DFT results

tetragonal dimagnesium cobalt pentahydride, electrons as charge carriers | r2SCAN + spin-orbit coupling (remark: The undoped crystal's own electrons and holes change the coefficient by 10 μV/K or more up to 10¹⁹ per cm³ at 600 K and up to 10²⁰ at 900 K, and the second set's often at heavier doping and lower temperature too. Those values hang on the gap, and on giving electrons and holes the same relaxation time. r2SCAN usually makes a gap too narrow. HSE06 gives these bands a gap of 1.32 eV) | max. power factor/τ (T = 300 K) 7.8 ×10¹⁰ W/(m K² s) | max. power factor/τ (T = 600 K) 21 ×10¹⁰ W/(m K² s) | max. power factor/τ (T = 900 K) 38 ×10¹⁰ W/(m K² s)